crystal & case & theory & remark & Mg 2p3/2 binding energy (referenced to the vacuum level of the adsorbate-free surface, calibrated to one measured line) [eV] \\
\hline
clean (100)-oriented MgO surface & surface Mg atom (bonded to 5 O, and to O of the adsorbate; 0.1 Å above the adsorbate-free surface's top heavy atom; one of 2 alike) beside intact adsorbed acetylacetone (enol), coverage 0.71 per nm² & r²SCAN ΔSCF on r²SCAN+rVV10 geometries & its calibration, in a metal, may not carry over; at best metastable, as a reacted form is lower & 53.72 \\